{"compound": "HfO2", "space_group": "Pca2_1", "system": "Si_Hf–N_O pair, charge 0, spin 1/2, on the O site with 3 Hf at a mean 2.10 Å, about C1 symmetry, nucleus: Hf with 6 O at 2.11 to 2.29 Å and 1 N at 2.29 Å, 2.29 Å from the atom with the most spin", "method": "HSE", "remark": "this charge is never the stable one; the electron may be partly the host's own; the isotropic part lacks core polarization", "smallest-magnitude principal value of the ¹⁷⁷Hf hyperfine tensor [MHz]": -22.4, "intermediate-magnitude principal value of the ¹⁷⁷Hf hyperfine tensor [MHz]": -22.6, "principal component of A(¹⁷⁷Hf) with the largest absolute value [MHz]": -24.4}